DFT-PBEsol predicts that a neutral In vacancy in AuInGa [F-43m] (24-atom cell, from the pure elements) has a defect formation energy of 1.28 eV.

PET-MAD-S 1.6+D3(BJ) (machine-learned potential) gives a freestanding sheet of Ga3 In1 Se4 [Cm] (2-layer) a cleavage energy of 0.30 J/m2.